Calculated properties

SnCs2As2Se9 (P21) by r²SCAN+rVV10 → magnetic moment per atom 0.0 Bohr magnetons per atom
HoAu2Zn9 (I41/amd) by r²SCAN → average volume per atom 16 Å3/atom
Sr3In2P4 (Pnnm) by r²SCAN → average volume per atom 27 Å3/atom
Pb2Na2S3 (R-3m) by HSE06 with spin-orbit coupling → Eg,dir − Eg (HSE06+SOC) 0.00 eV